Crystal  Symmetry  Functional  Result
C8H18F6O6P2S2  R-3m  r2SCAN+rVV10  ⟨q_Bader⟩(C) -0.16 e; ⟨q_Bader⟩(H) 0.13 e; ⟨q_Bader⟩(P) 2.19 e; ⟨q_Bader⟩(O) -1.40 e; ⟨q_Bader⟩(S) 3.51 e; ⟨q_Bader⟩(F) -0.68 e
LaRuAl5 intermetallic  P4/mmm, no. 123  r2SCAN  ⟨q_Bader⟩(La) 1.00 e; ⟨q_Bader⟩(Ru) -4.34 e; ⟨q_Bader⟩(Al) 0.67 e